| crystal | space group | theory | result |
|---|---|---|---|
| Rb₆RaI₈ | No. 225 | r2SCAN+rVV10 | rubidium electric field gradient (Vzz) 0.28 ×10²¹ V/m²; EFG asymmetry (Rb) 0.61; size of the Rb NMR quadrupolar coupling CQ 0.888 MHz; highest Rb NQR frequency 0.470 MHz; radium electric field gradient (Vzz) 0.00 ×10²¹ V/m² |
| CoGa₂Al₆ | No. 71 | r2SCAN | cobalt electric field gradient (Vzz) -0.75 ×10²¹ V/m²; EFG asymmetry (Co) 0.35; size of the Co NMR quadrupolar coupling CQ 7.64 MHz; highest Co NQR frequency 1.62 MHz; gallium electric field gradient (Vzz) 0.15 ×10²¹ V/m²; EFG asymmetry (Ga) 0.44 |
| Pt₅B₂ | No. 15 | r2SCAN | platinum 5d density of states at the Fermi energy per eV per platinum atom 0.34; boron 2p density of states at the Fermi energy per eV per boron atom 0.18 |
| Sc₂VCo₅B₂ | No. 127 | r2SCAN | d ln M/d ln V 2.43; inverse volume compressibility 197 GPa |
| V₁₅Au | No. 47 | r2SCAN | elastic stiffness C11 288 GPa; elastic stiffness C12 152 GPa; elastic stiffness C13 144 GPa; elastic stiffness C22 284 GPa; elastic stiffness C23 146 GPa; elastic stiffness C33 293 GPa |
| MgHf2Zn2 | P4/mbm | r2SCAN | hafnium 5d density of states at the Fermi energy per eV per hafnium atom 1.27; zinc 3d density of states at the Fermi energy per eV per zinc atom 0.028 |
| MgIr5 | R32 | r2SCAN | calculated electronic band gap 0.00 eV |
| K2UBr4Cl2 | C2/m | r2SCAN+U | me* (DOS) 5.3 m_0; effective DOS Nc (T = 300 K) 3.1e+20 cm⁻³; gap to the next-higher conduction band in the same spin channel 0.00 eV; E_CBM(opposite spin) − E_CBM 0.96 eV; effective mass of a hole (m*h) 9.4 m_0; valence band DOS mass 5.7 m_0 |